Simulation summary

PBEsol gives HfWTi2O8 (Imm2, orthorhombic) a largest on-site spin moment of 0.370 μB.
TPSS gives CSi9 (I-4m2, tetragonal) (remark: doubtful) a DOS within ~0.2 eV of EF of 0.039 states/eV per atom.
r2SCAN+rVV10 predicts that LaNiSi (I41md) (-1% biaxial strain in the (001) plane) has a DOS within ~0.2 eV of EF of 0.697 states/eV per atom.
PBEsol gives Sr2TiRuO6 (I4/m, tetragonal) (remark: doubtful: it includes the strain energy of another functional's geometry) a formation enthalpy of -2.7 eV/atom.
PBE predicts that CdCo2O3 (P3m1, trigonal) (at p = 16 GPa) has a net magnetic moment μ of 0.9 μB per atom.
SevenNet-l3i5 (machine-learned potential) predicts that ScLiZr2O6 (I-42m, tetragonal) (remark: without LO-TO splitting) has a highest-frequency Γ mode without LO–TO splitting of 813 cm-1.
PBEsol predicts that Pb2FeNbO6 (P4/mmm) has a formation enthalpy of -1.8 eV/atom.
LDA gives Mg2SnSiN4 (I-4, tetragonal) a volume per atom of 12 Å3/atom.